Cd2FeGeO4 (P1, no. 1)
functional: r²SCAN+U
mean phonon frequency (Cd): 99 cm-1
mean phonon frequency (Fe): 174 cm-1
mean phonon frequency (Ge): 282 cm-1
mean phonon frequency (O): 397 cm-1

Cd2ZnS3 (Imm2, no. 44)
functional: r2SCAN
electronic permittivity: 5.51
ionic permittivity: 3.54
refractive index: 2.35
birefringence: 0.015
reflectance below the gap: 0.162
electronic polarisability: 20.0 Å³ per formula unit

FeNiPt4 (Cmmm, no. 65)
functional: PBEsol
phonon-limited resistivity at 300 K: 4.7 μΩ cm

Sr3Bi2Te2S4 (R-3m, no. 166)
functional: r²SCAN+rVV10
rms displacement along one axis at 0 K (Sr): 0.042 Å
rms displacement along one axis at 0 K (Bi): 0.038 Å
rms displacement along one axis at 0 K (Te): 0.040 Å
rms displacement along one axis at 0 K (S): 0.055 Å

Y2ZnMnO6 (P2_1/c, no. 14)
functional: HSE06
electronic permittivity: 4.95
refractive index: 2.23
birefringence: 0.052
reflectance below the gap: 0.144
electronic polarisability: 14.9 Å³ per formula unit

CaP (P-62m)
functional: r2SCAN
largest shear thickness coupling k2: 0.3 %
largest clamped film e31f: 0.13 C/m²
largest harvesting figure: 0.2 GPa

TaNbO5 (Cc, no. 9)
functional: r2SCAN
highest polar longitudinal frequency: 1001 cm-1

TbCrO3 (Pnma), at 600 K
functional: r²SCAN+U
frequency below which heat is carried in 100 nm grains (50%): 74 cm-1
frequency below which heat is carried in 100 nm grains (90%): 297 cm-1

Y3CuGeS7 (P6_3, no. 173)
functional: r2SCAN
rms displacement along one axis (Y, 0 K): 4.1 pm
rms displacement along one axis (Y, 300 K): 9.1 pm

AgGeSbO5 (C2/c, no. 15), p-type transport
functional: HSE06 + spin-orbit coupling
remark: The holes are so heavy that they may hop rather than move in bands, which the calculation assumes
highest power factor over relaxation time (300 K): 10 ×10¹⁰ W/(m K² s)
highest power factor over relaxation time (600 K): 15 ×10¹⁰ W/(m K² s)
highest power factor over relaxation time (900 K): 15 ×10¹⁰ W/(m K² s)

Ba2Zn2ClF7 (P2_1/m, no. 11)
functional: r2SCAN
energy above hull: 0.0 meV/atom
cohesive energy: 4.47 eV/atom
density: 5.02 g/cm³

Mg3ZnO4 (Cmmm), at 300 K
functional: r2SCAN
frequency below which heat is carried (50%): 88 cm-1
frequency below which heat is carried (90%): 368 cm-1

AgAlTeS (I212121)
functional: r²SCAN + spin-orbit coupling
undoped carriers of each sign (900 K): 5.2e+15 per cm³

Gd3FeAlS7 (P63)
functional: r2SCAN
rms displacement along one axis at 0 K (Gd): 0.037 Å
rms displacement along one axis at 0 K (Fe): 0.051 Å
rms displacement along one axis at 0 K (Al): 0.050 Å
rms displacement along one axis at 0 K (S): 0.051 Å

Cu(IO3)(OH) (Pnma, no. 62)
functional: r²SCAN+rVV10
nearest neighbours (H–O): 0.98 Å
nearest neighbours (I–O): 1.81 Å
nearest neighbours (Cu–O): 1.94 Å

SiSeS (P2_1/c, no. 14)
functional: r²SCAN+rVV10
isochoric specific heat at 298 K: 0.455 J/(g K)

Sm3FeO6 (Cmc2_1, no. 36)
functional: r²SCAN+U
nearest neighbours (Fe–O): 1.89 Å
nearest neighbours (Sm–O): 2.27 Å

black P (Cmce, no. 64)
functional: r²SCAN+rVV10
mean linear thermal expansion (1000 K): 7.8 ppm/K
mean linear thermal expansion (1300 K): 7.7 ppm/K

CuMg(SeO4)2 (P2_1/c, no. 14), 300 K
functional: r2SCAN
cubic forces at classical thermal displacements percent of harmonic: 15
four phonon percent of heat carrying phonons scattering: 12
tunnelling percent of conductivity: 9

BiAl2S4 (P4/nnc, no. 126)
functional: r²SCAN + spin-orbit coupling
undoped conductivity over relaxation time (a, 900 K): 2.4e-05 ×10¹⁸ per Ω m s
undoped conductivity over relaxation time (c, 900 K): 3.4e-05 ×10¹⁸ per Ω m s

half-Heusler HfIrSb
functional: r²SCAN + spin-orbit coupling
undoped Seebeck coefficient (600 K): -296 μV/K
undoped Seebeck coefficient (900 K): -122 μV/K

La3Y5O12 (P1)
functional: r2SCAN
remark: signs depend on the cell's orientation
piezoelectric stress coefficient (e31): 0.04 C/m²
piezoelectric stress coefficient (e32): 0.02 C/m²
piezoelectric stress coefficient (e33): 0.07 C/m²
piezoelectric stress coefficient (e34): 0.08 C/m²
piezoelectric stress coefficient (e35): 0.05 C/m²
piezoelectric stress coefficient (e36): 0.02 C/m²

KNdPdO3 (C2/m)
functional: r2SCAN
band edge's slope at 300 K (valence edge at a fixed lattice): 0.16 meV/K
band edge's zero point shift (valence edge at a fixed lattice): 178 meV
band edge's shift at 300 K (valence edge at a fixed lattice): 203 meV

FeBr2 (C2/m, no. 12)
functional: r²SCAN+U+rVV10
remark: has imaginary modes
most imaginary phonon frequency: -148 cm-1
highest phonon frequency: 239 cm-1
highest longitudinal phonon frequency at gamma: 237 cm-1